Computed values

## TiIr2Cu (P4/mmm)
HISS results
DOS within ~0.4 eV of E_F: 0.575 states/eV per atom

## BaPbSrCaTe4 (P2/m)
r2SCAN meta-GGA results
Ba–neighbour distance averaged over the 6 closest atoms: 3.410 Å
Pb–neighbour distance averaged over the 6 closest atoms: 3.385 Å

## 6H-barium ruthenate, Cu-for-Ru substitution (CuRu) (site 2 of 2), 1 in 6
r2SCAN meta-GGA results
a: 5.742 Å
cell parameter along the c axis: 14.12 Å
average distance from the impurity site to the 6 nearest atoms: 2.100 Å

## (110)-oriented Fe3PtNi2 surface (P4/mmm), 5.5 Å film
DFT (PBEsol) results
surface energy: 2.6 J/m^2